Computed values

gaseous FeI(CO)4, name: tetracarbonyliodoiron by binary-encounter-Bethe (BEB) theory on G0W0 levels//ωB97X-D3(BJ) (remark: not checked against measurements) → maximum total ionisation cross section by electron impact 20.2 Å², peak position of the electron-impact ionization cross section 88 eV
Ta-site Sn in amorphous Ni$_{50}$Ta$_{50}$, site-averaged by r2SCAN (remark: this method missed its lab check; a learned potential made the glass; only 2 sites gave a value; sites were chosen for an easy hop of the host's atom) → vacancy-mechanism activation energy referenced to Ta self-diffusion, ΔE$_m$ − E$_b$ with E$_b$ positive for attraction -0.49 eV
TiB$_2$ in #191, Mn impurity, rich limits from the elemental reference phases or the onset of spontaneous vacancy formation, neglecting secondary compound phases by PBEsol on r2SCAN geometries (remark: not checked against measurements; may not be converged with the cell's size; this route is in doubt) → activation energy for interstitial diffusion at equilibrium under Ti-rich conditions, referenced to the most stable site 5.41 eV, activation energy for interstitial diffusion at equilibrium under B-rich conditions, referenced to the most stable site 8.79 eV
elementary step HCOOH* → HCOO* + H* on CH$_2$CHCH$_2$-covered Rh(211) with 2.8 preadsorbed CH$_2$CHCH$_2$ per nm², in-plane cell area 1.07 nm² by harmonic transition-state theory on rev-vdW-DF2 (remark: this method missed its lab check on clean surfaces' barriers) → decadic logarithm of the forward rate coefficient in s⁻¹ at 200 °C 11.9, decadic logarithm of the forward rate coefficient in s⁻¹ at 300 °C 12.1, decadic logarithm of the forward rate coefficient in s⁻¹ at 400 °C 12.3, log10 of the reverse rate coefficient in s⁻¹ per surface site at 300 °C, for unit coverages of the reacting species 4.8
gaseous Mn(OH)(Me-amd), name: (N,N'-dimethylacetamidinato)(hydroxo)manganese by ωB97M-V//ωB97X-D3(BJ) (remark: not checked against measurements; spin-contaminated) → first vertical ionization energy 7.64 eV, electron affinity (adiabatic) 0.08 eV, anion VDE 0.35 eV
bare Si0.5Ge0.5(100), with buckled dimers (p(2×2)), surface Si atom (bonded to Si and 2 Ge, and to C of the adsorbate; 0.5 Å below the adsorbate-free surface's top heavy atom) beside reacted Pt(MeCp)Me3 (split into C8H13Pt (on Ge and Si) and CH3 (on Si)), coverage 0.82 per nm² by r2SCAN on r2SCAN+rVV10 geometries (remark: one random arrangement of the alloy; other products may be lower) → Bader effective charge of silicon in the ground state 0.60 e, Si Bader charge (core-hole state, incl. hole charge) -0.40 e
amorphous ternary oxide containing indium and gallium in a mole ratio of 2 to 1, O atom (bonded to 3 In and 1 Ga; to 2 In and 1 Ga without the defect; 2.68 Å from the defect) at interstitial H (charge -1; as H on metal; nearest metals In at 1.7 Å, Ga at 2.6 Å, In at 2.8 Å, In at 3.0 Å and In at 3.4 Å) by r2SCAN (remark: not checked against measurements; a learned potential made the glass; usually not the lowest form at this charge; includes a lasting rearrangement of the glass; without the cell's charged background, about 0.2 eV higher per unit of positive charge; with the core hole its sign may differ) → initial-state O 1s core-level shift (CLS) from the mean O binding energy in the defect-free film 0.48 eV, initial-state O 1s core-level binding energy shift relative to the same atom in the defect-free structure 0.13 eV
organosilicate glass (SiCOH) with CH3/Si = 1/3 (Si$_{30}$C$_{10}$O$_{55}$H$_{30}$ model), reaction Si-O + H2S → Si-SH + H-O of one molecule with one Si-O bond, representative scissile bond of 1.62 Å, attacked Si center 4-fold coordinated by O, departing O 2-fold by Si with a bond angle of 137° by rev-vdW-DF2 on r2SCAN+rVV10 geometries (remark: barely checked against measurements; the glass is a bond-switching model; probably about 0.2 eV too low, to judge by coupled cluster on molecules; the attacked bond doesn't fully break) → saddle-point energy (isolated molecule + pristine glass taken as zero) 1.78 eV, activation energy relative to the molecule's lowest-energy state next to the bond 1.78 eV
one Cl atom on free-standing monolayer h-BN with a vacancy cluster of one B and its three nearest neighbours by HSE06-D3(BJ) on r2SCAN+rVV10 geometries (remark: barely checked against measurements) → BE at the most stable site (vs. gas-phase atom, positive if bound) 2.24 eV, energy relative to ½ Cl$_2$, at its deepest site -0.92 eV, energy relative to an adatom on the pristine sheet, at its deepest site -1.74 eV
monoclinic HfO$_2$, vacancy on the oxygen sublattice neighboring a lutetium atom occupying a hafnium lattice site, 3-fold Hf-coordinated O site, mean distance 2.08 Å, total magnetic moment 1 μB for q = 0 and 0 μB for q = -1 by HISS (remark: this method missed its lab check) → ε(0/−1) − E$_v$ 5.19 eV, E$_c$ − ε(0/−1) 1.39 eV
a Ga vacancy near the interface of Al2SiO5 on GaN(0001), 6.1 Å into the GaN from interface 1, the Ga face, (0001), of GaN against Al2SiO5, at a site bonded to 4 N by HSE06 (remark: one site in one model; the defect moves or rebonds away from this site; not converged with the cell's size; this method missed its lab check) → +3/0 trap level above the valence band edge of amorphous Al$_2$SiO$_5$ 1.69 eV, separation between the amorphous Al$_2$SiO$_5$ conduction-band edge and the +3/0 trap level, E$_C$ − E$_t$ 4.03 eV
low quartz (SiO$_2$), nitrogen atom occupying an oxygen lattice site neighboring a carbon atom occupying a silicon lattice site, ground-state structure at each charge state q by DD-r2SCAN (remark: not checked against measurements) → relaxation volume ΔV$_{rel}$ of the 0 charge state -27.4 Å3
hafnon (HfSiO$_4$), vacancy on the oxygen sublattice neighboring a lanthanum atom occupying a hafnium lattice site, ground-state structure at each charge state q by DD-r2SCAN (remark: not checked against measurements) → relaxation volume (charge state -2, electron reservoir at the VBM) 14.3 Å3, relaxation volume of the defect with charge -2, electron chemical potential at the CBM 6.5 Å3
first intermediate in the aqueous cleavage of the Si-Si bond of SiH3-SiH3 (a cluster model of silicon) by water, 4 further explicit waters, in pure water, associative path; at this point: adduct by ωB97M-V/SMD//B3LYP-D4 → Si-Si Wiberg bond order (bond to the leaving group) 0.97, IAO charge on the central Si atom 0.54 e, IAO charge q(Si) of the leaving atom 0.32 e, Wiberg bond index of the newly formed Si–O bond 0.33
single Nb adatom on θ-TaN(0001) where NH fills every position of the next N by rev-vdW-DF2 (remark: the adatom is metastable, as it's lower once it enters or rearranges the surface; it has partly or wholly broken a bond of the surface; an idealized termination) → distance to the closest H atom at the energetically most favorable site 1.87 Å, adsorption height at the most stable site, measured from the clean surface's topmost atom 0.10 Å, atoms-in-molecules (AIM) charge at the lowest-energy site 1.92 e, magnitude of the adatom's Hirshfeld magnetic moment (spin only) at the lowest-energy site 0.00 μB
AlH2(Me-amd) adsorbed on Al/Cu-terminated θ-CuAl2(101), Me-amd: N,N'-dimethylacetamidinate by detailed balance with unit sticking on optB88-vdW//rev-vdW-DF2 (remark: the same calculation in rev-vdW-DF2 missed its lab check on binding energies) → desorption rate constant at 200 °C, log10(k/s⁻¹) 3.3, desorption rate constant at 300 °C, log10(k/s⁻¹) 6.2, desorption rate constant at 400 °C, log10(k/s⁻¹) 8.1